crystal & case & theory & result \\
\hline
gaseous CS & name: carbon monosulfide & ωB97X-D3(BJ) & stockholder (Hirshfeld) charge on C -0.10 e; stockholder (Hirshfeld) charge on S 0.10 e \\
gaseous CO2 & name: carbon dioxide & ωB97X-D3(BJ) & stockholder (Hirshfeld) charge on C 0.35 e; net charge on each O atom from Hirshfeld population analysis -0.18 e \\
gaseous CH2Cl2⁺ & doublet, cation of: dichloromethane & ωB97X-D3(BJ) & stockholder (Hirshfeld) charge on C 0.07 e; net charge on each H atom from Hirshfeld population analysis 0.12 e; net charge on each Cl atom from Hirshfeld population analysis 0.35 e; Hirshfeld spin density on C 0.02; Hirshfeld spin on each H 0.00; Hirshfeld spin on each Cl 0.49 \\
gaseous COBr⁺ & singlet, cation of: bromooxocarbon & ωB97X-D3(BJ) & stockholder (Hirshfeld) charge on C 0.38 e; stockholder (Hirshfeld) charge on O 0.07 e; stockholder (Hirshfeld) charge on Br 0.54 e \\
gaseous ClCO & name: chloroformyl radical & ωB97X-D3(BJ) & stockholder (Hirshfeld) charge on C 0.14 e; stockholder (Hirshfeld) charge on O -0.14 e; stockholder (Hirshfeld) charge on Cl 0.00 e; Hirshfeld spin density on C 0.51; Hirshfeld spin density on O 0.19; Hirshfeld spin density on Cl 0.29 \\
gaseous CFBrI⁺ & singlet, cation of: bromofluoroiodomethyl radical & ωB97X-D3(BJ) & stockholder (Hirshfeld) charge on C 0.15 e; stockholder (Hirshfeld) charge on F 0.07 e; stockholder (Hirshfeld) charge on Br 0.33 e; stockholder (Hirshfeld) charge on I 0.44 e \\
gaseous CN & name: cyano radical & ωB97X-D3(BJ) & stockholder (Hirshfeld) charge on C 0.15 e; stockholder (Hirshfeld) charge on N -0.15 e; Hirshfeld spin density on C 0.83; Hirshfeld spin density on N 0.17 \\
gaseous CS2 & name: carbon disulfide & ωB97X-D3(BJ) & stockholder (Hirshfeld) charge on C -0.01 e; net charge on each S atom from Hirshfeld population analysis 0.01 e \\